Calculated properties

Calculations on Pb₃SnSTe₃ [R3m, No. 160] with PET-MAD-S 1.6 (machine-learned potential) yield a lowest optical phonon at the zone centre (negative if imaginary) of 25.37 cm⁻¹.

With SevenNet-0 (machine-learned potential), we obtain for nickel platinum fluoride (NiPtF₆) [R-3, No. 148] a lowest optical phonon at the zone centre (negative if imaginary) of 127.9 cm⁻¹.

Calculations on the Au-Cu-In compound Au₃Cu₂In [P-6m2, No. 187] with GGA-PBEsol yield a lowest optical phonon at the zone centre (negative if imaginary) of 35.76 cm⁻¹.

Calculations on ordered Ga₀.₄Al₀.₆P [I-4m2, No. 119] with GGA-PBEsol yield a lowest optical phonon at the zone centre (negative if imaginary) of 77.81 cm⁻¹, a mean lattice thermal conductivity at 300 K of 35.81 W/(m K), a lattice thermal conductivity across the c axis at 300 K of 41.61 W/(m K) and a mean lattice thermal conductivity at 300 K with a single isotope of each element of 36.48 W/(m K).